Calculated properties

| formula | system | theory | remark | d_O–O [Å] | highest harmonic wavenumber of the defect with the host atoms frozen [cm^-1] | avg. Bader charge per atom of that O [e] |
|---|---|---|---|---|---|---|
| oxygen interstitial (O_i) in amorphous Ga-Zn oxide with Ga:Zn = 2:1 | charge 0, as a peroxide ion, with O bonded to Ga at 1.90 Å, and O bonded to Zn at 2.05 Å, Zn at 2.08 Å, Ga at 2.19 Å | r2SCAN | a learned potential made the glass | 1.493 | 855 | -0.71 |
| oxygen interstitial (O_i) in amorphous Ga-Zn oxide with Ga:Zn = 1:1 | charge 0, as a peroxide ion, with O bonded to Zn at 1.96 Å, Zn at 2.07 Å, and O bonded to Zn at 2.03 Å, Zn at 2.16 Å, Zn at 2.19 Å, Zn at 2.42 Å | r2SCAN | a learned potential made the glass | 1.520 | 788 | -0.73 |
| interstitially incorporated O2 molecule in amorphous gallium-zinc oxide (Ga:Zn molar ratio of 1:2) | charge -2, as a peroxide ion, with O bonded to Zn at 1.99 Å, Zn at 2.01 Å, Zn at 2.37 Å, and O bonded to Ga at 2.03 Å, Zn at 2.11 Å | r2SCAN | a learned potential made the glass | 1.487 | 838 | -0.72 |
| an interstitial O2 molecule in amorphous In-Ga oxide (In:Ga = 1:5) | charge -1, as a superoxide ion, with O bonded to Ga at 2.14 Å, Ga at 2.27 Å, and O bonded to Ga at 2.13 Å | r2SCAN | a learned potential made the glass | 1.318 | 1186 | -0.40 |